DFT results

PBE run on YbPbS2 (R-3m) finished: calculated band gap = 0.16 eV
PBE run on MoZrHf₂N₄ (P-6m2, #187), P-6m2-type order, 0% pairs of dissimilar atoms (remark: doubtful: it includes the strain energy of another functional's geometry) finished: energy relative to the P3m1 order = 2.678 meV/atom
PBE run on Ba2ZrTiO6 (P4/mmm), +1% biaxial strain in the (001) plane finished: strain normal to the (001) plane = -0.620 %
SCAN run on Cu₃TiO₄ (P2/m, #10), under an applied pressure of 1.5 GPa finished: largest spin moment on one atom = 0.648 μB